Calculated properties

TiScN2 [Pmmn], (010) surface plane, 8.8 Å slab by PBEsol (remark: doubtful: it includes the strain energy of another functional's geometry) -> surface energy 1.36 J/m2
TiGe2O6 [C2], (001) surface plane, 17.3 Å slab by PBEsol -> surface energy 0.72 J/m2
ordered In0.4Ga0.6P [Cm], (010) surface plane, 4.0 Å slab by r2SCAN (remark: doubtful: it includes the strain energy of another functional's geometry) -> surface energy 0.62 J/m2
Ga3As2P [I-4m2], (100) surface plane, 6.0 Å slab by PBEsol (remark: doubtful: it includes the strain energy of another functional's geometry) -> surface energy 0.78 J/m2
ordered Zr0.5Ti0.5Si [Pmn2_1], (100) surface plane, 5.5 Å slab by r²SCAN+SOC (remark: doubtful: it includes the strain energy of another functional's geometry) -> surface energy 1.89 J/m2
beta-Si3N4 [P63/m], (0001) surface, 7.3 Å film by PET-OMAD-S (machine-learned potential) -> surface energy 2.83 J/m2; vs experiment: Si3N4 (phase not stated): mean surface energy 1.8 J/m² (clean powder)
WAs [I41md], (110) surface, 5.9 Å film by PET-OMAD-S (machine-learned potential) -> surface energy 1.42 J/m2
Au2Ti [I4/mmm], (001) surface plane, 4.2 Å slab by AM05 (remark: doubtful: it includes the strain energy of another functional's geometry) -> surface energy 1.84 J/m2
fluorite-type CoSi2, (111) surface plane, 6.1 Å slab by vdW-DF-cx (remark: doubtful: it includes the strain energy of another functional's geometry) -> surface energy 1.77 J/m2
AgSi4 [Fmmm], (100) surface plane, 4.9 Å slab by MACE-MPA-0 (machine-learned potential) -> surface energy 0.32 J/m2
monoclinic GaAlO3, (100) surface plane, 5.2 Å slab by PET-MAD-S 1.6+D3(BJ) (machine-learned potential) -> surface energy 1.09 J/m2
E-phase NiTiSi, (001) surface plane, 7.0 Å slab by PET-OMat-S (machine-learned potential) -> surface energy 2.39 J/m2